Computed values

Al(100) + 0.8 H/nm² (adsorbed on the bare surface), 1.27 nm² supercell; r2SCAN+rVV10 (remark: from a provisional projection); ICOHP(H-Al), mean for added H bonded to 2 Al -3.08 eV; mean hydrogen–aluminum bond order (ICOBI) for added hydrogen bound to 2 Al 0.41